{"formula": "clean NiSi(010) (Pnma setting, b the shortest axis)", "case": "surface Ni atom (bonded to 4 Si, and to 2 C of the adsorbate; 0.2 Å above the adsorbate-free surface's top heavy atom) beside intact adsorbed MgCp2, 0.89 nm⁻² coverage", "xc": "r2SCAN+rVV10", "remark": "the thin slab distorts; the surface is metastable, as it has a lower form; partly dissociated, with a bond stretched by over 18%; at best metastable, as a reacted form is lower", "smallest bond length d(Ni–Si) [angstrom]": 2.24, "longest Ni–Si bond length [angstrom]": 2.34, "shortest surface–adsorbate Ni–C distance [angstrom]": 2.20, "d_max(Ni–C) to the adsorbate [angstrom]": 2.34}